Calculated properties

Q: What does HSE06 give for ternary skutterudite Rh2Ge3Se3 [R-3, rhombohedral]?
A: The calculated smallest valence-to-conduction band separation at the same k-point is 0.99 eV and the calculated SOC-corrected band gap is 0.96 eV.

Task: estimate the r²SCAN result for ScZr3Sn [P-1, triclinic].
Answer: C45 -5.2 GPa, C46 -5.2 GPa and C56 -4.5 GPa